Calculated properties

A neutral Ga vacancy (V_Ga) (site 5 of 5) in As3Ga5InP3 [P3m1, trigonal] (pure-element reservoirs, 36-atom supercell) was studied in SCAN+rVV10 (remark: doubtful: it includes the strain energy of another functional's geometry), where its formation energy equals 3.58 eV.
A neutral Cd interstitial (Cd_i) in CdPb5S3Se3 [Pmm2, orthorhombic] (pure-element reservoirs, 24-atom supercell) was studied in r2SCAN+rVV10 (remark: doubtful: it includes the strain energy of another functional's geometry), where its formation energy equals 1.67 eV.
Within r2SCAN, a neutral Hg-on-Se antisite (Hg_Se) (next to 4 Hg) in CdHg5Se2Te4 [Cm, monoclinic] (pure-element reservoirs, 36-atom supercell) (remark: doubtful: it includes the strain energy of another functional's geometry) is found to have a formation energy of 1.95 eV.
A neutral Al interstitial (Al_i) in Al3Ge2NiSr3 [P31m, trigonal] (pure-element reservoirs, 27-atom supercell) was studied in mBEEF (remark: doubtful: it includes the strain energy of another functional's geometry), where its formation energy equals -0.14 eV.
A neutral O vacancy (site 1 of 3) in ZnO [R3m] (24-atom cell, O-rich) was studied in HSE06 (remark: doubtful: it includes the strain energy of another functional's geometry), where its formation energy equals 4.05 eV.
A neutral N vacancy in RaHN [I4mm] (24-atom cell, from the pure elements) was studied in PET-MAD-S 1.6 (machine-learned potential), where its formation energy equals 0.97 eV.
A neutral Sb vacancy in In3AlAs3Sb [Pmm2] (32-atom cell, from the pure elements) was studied in BEEF-vdW (remark: doubtful: it includes the strain energy of another functional's geometry), where its formation energy equals 2.29 eV.
Within MACE-MPA-0 (machine-learned potential), a neutral Zr-on-Hf antisite (Zr_Hf) in HfOZr [P3m1, trigonal] (pure-element reservoirs, 27-atom supercell) is found to have a formation energy of -0.03 eV.
Neutral O at an interstitial site (O_i) in Ag8Ni [I4/mmm, tetragonal] (pure-element reservoirs, 27-atom supercell) was studied in PBEsol, where its formation energy equals 0.14 eV.
A neutral Sn vacancy (V_Sn) in InNi3Se2Sn [R-3m, rhombohedral] (pure-element reservoirs, 28-atom supercell) was studied in HSE06 (remark: doubtful: it includes the strain energy of another functional's geometry), where its formation energy equals 1.50 eV.
A neutral Mn-on-Ni antisite (Mn_Ni) (site 1 of 5) in MnNi14V [P4/mmm, tetragonal] (pure-element reservoirs, 32-atom supercell) was studied in r2SCAN (remark: doubtful: it includes the strain energy of another functional's geometry), where its formation energy equals -0.87 eV.
Within r2SCAN, neutral Li at an interstitial site (Li_i) in ordered PbS0.375Se0.125Te0.5 [R-3m, rhombohedral] (pure-element reservoirs, 32-atom supercell) is found to have a formation energy of -0.28 eV.
A neutral Sc-on-Te antisite (Sc_Te) in RhSc6Te2 [P31m, trigonal] (pure-element reservoirs, 27-atom supercell) was studied in r2SCAN, where its formation energy equals 3.49 eV.
Within r2SCAN+D3(BJ), a neutral S vacancy (V_S) (site 3 of 3) in S3SeSnZr [Cm, monoclinic] (pure-element reservoirs, 36-atom supercell) is found to have a formation energy of 1.66 eV.
Within PBEsol, a neutral Al vacancy (V_Al) in AlPd4Ti3 [Pmma, orthorhombic] (pure-element reservoirs, 32-atom supercell) is found to have a formation energy of 2.10 eV.
Within PBEsol, a neutral Sn-on-Zn antisite (site 2 of 2) in Ag6Zn6Sn [C2/m] (26-atom cell, from the pure elements) is found to have a formation energy of 0.81 eV.
Within PBEsol, a neutral Al interstitial in BaZnAl3 [I4mm] (45-atom cell, from the pure elements) is found to have a formation energy of 1.55 eV.
A neutral N vacancy (V_N) (next to 3 Hf and 3 Y) in Hf3N8Y5 [R-3m, rhombohedral] (pure-element reservoirs, 32-atom supercell) was studied in WC (remark: doubtful: it includes the strain energy of another functional's geometry), where its formation energy equals 4.73 eV.
A neutral Ge-on-Si antisite (Ge_Si) (site 1 of 4) in Ge7Si4Sn3 [Imm2, orthorhombic] (pure-element reservoirs, 28-atom supercell) was studied in PBEsol, where its formation energy equals -0.07 eV.
A neutral Y vacancy in Mg8YZn4 [C2/m] (52-atom cell, from the pure elements) was studied in LDA (remark: doubtful: it includes the strain energy of another functional's geometry), where its formation energy equals 2.54 eV.
Within HSE06, a neutral Ga vacancy (V_Ga) in AgGa2Sc2 [P4/mbm, tetragonal] (pure-element reservoirs, 30-atom supercell) (remark: doubtful: it includes the strain energy of another functional's geometry) is found to have a formation energy of 1.78 eV.
Within HSE06, a neutral O interstitial in CdZn7O8 [P3m1] (48-atom cell, from the pure elements) (remark: doubtful: it includes the strain energy of another functional's geometry) is found to have a formation energy of 1.66 eV.
Within PBEsol, a neutral Ir vacancy (4-fold site) in Sr2Ir3AgGe4 [C222] (30-atom cell, from the pure elements) is found to have a formation energy of 0.65 eV.
Within SCAN+rVV10, a neutral Ag vacancy (V_Ag) in Ag2AlPd2 [I4/mmm, tetragonal] (pure-element reservoirs, 25-atom supercell) (remark: doubtful: it includes the strain energy of another functional's geometry) is found to have a formation energy of 1.21 eV.